With DFT-r2SCAN, we obtain for a substitutional rhenium impurity in C in Fd-3m (defect charge +1, spin magnetic moment 2 μB) a d(Re–C) for the 4 closest C atoms of 1.85 Å and a Re–C stretching force constant for the 4 nearest C neighbors of 35.8 eV/Å².